At the r2SCAN+rVV10 level, one Zr atom on substrate-free monolayer 1H-MoSe2 with one vacant Mo site (at the energy maximum along the penetration reaction coordinate) shows an atom-to-midplane distance of the sheet of 2.38 Å, a Bader partial charge of zirconium of 1.77 e, a Hirshfeld-partitioned spin magnetization on Zr of 0.12 Bohr magnetons, a total magnetisation of 2 Bohr magnetons, a shortest Zr–Se distance d_min of 2.44 Å and a sheet distortion energy (E_dist) of 1.11 eV.

According to r2SCAN+rVV10, one Cs atom on free-standing monolayer 1T-PtS2 with two S vacancies, one in each face and as close as they can be (where it lands) (remark: this method missed its lab check) has an atom-to-midplane distance of the sheet of 3.21 Å.

According to r2SCAN+rVV10, one O atom on free-standing monolayer h-BN with a single B vacancy whose 3 rim atoms are replaced by O (transition-state structure for through-plane transport) (remark: bonds of the sheet break open; changing places with one of the sheet's atoms may be far easier) has a distance to the membrane center plane of 0.18 Å, an AIM atomic charge q(O) of -1.02 e, a magnetic moment in the PAW sphere of O of 0.00 Bohr magnetons, a d_min(guest O–sheet B) of 1.33 Å, a d_min(guest O–sheet N) of 1.40 Å and a maximum displacement magnitude u_max among sheet atoms of 1.57 Å.

At the r2SCAN+rVV10 level, one Cs atom on suspended single-layer 1T-PtSe2 with a closest-spaced pair of V_Se, one per face (at the site where it adsorbs) (remark: this method missed its lab check) shows an atom-to-midplane distance of the sheet of 3.15 Å.

According to r2SCAN+rVV10, one C atom on free-standing graphene with a trivacancy (at the point of landing) (remark: bonds of the sheet break open) has a distance to the membrane center plane of 0.00 Å, an AIM atomic charge q(C) of -0.10 e, a magnetic moment in the PAW sphere of C of 0.00 Bohr magnetons, a shortest distance from the guest C to the sheet's C of 1.41 Å, a maximum displacement magnitude u_max among sheet atoms of 0.37 Å and a total magnetization of 0.00 Bohr magnetons.

According to r2SCAN+rVV10, one Zr atom on suspended single-layer 1T-PtS2 with a closest-spaced pair of V_S, one per face (at the site where it adsorbs) (remark: this method missed its lab check) has an atom-to-midplane distance of the sheet of 1.41 Å.

At the r2SCAN+rVV10 level, one Se guest atom on free-standing monolayer 1H-WS2 with a top-and-bottom pair of V_S (closest possible) (at the point of landing) shows a distance to the membrane center plane of 1.84 Å, an AIM atomic charge q(Se) of -0.50 e, a magnetic moment in the PAW sphere of Se of 0.00 Bohr magnetons, a d_min(guest Se–sheet W) of 2.51 Å, a maximum displacement magnitude u_max among sheet atoms of 0.17 Å and a total magnetization of 0.00 Bohr magnetons.

At the r2SCAN+rVV10 level, a single Se atom on free-standing monolayer hexagonal BN with a one-ring nanopore of six missing atoms, rimmed by 6 atoms each with one H (at the point of landing) shows a distance to the membrane center plane of 2.09 Å, an AIM atomic charge q(Se) of -0.21 e, a magnetic moment in the PAW sphere of Se of 0.00 Bohr magnetons, a d_min(guest Se–sheet N) of 2.01 Å, a maximum displacement magnitude u_max among sheet atoms of 0.23 Å and a total magnetization of 0.00 Bohr magnetons.